DFT results

Within r2SCAN+U, CsBa<sub>2</sub>Co<sub>2</sub>F<sub>11</sub> [I4/mmm] is found to have a computed E<sub>g</sub> (direct) of 2.52 eV.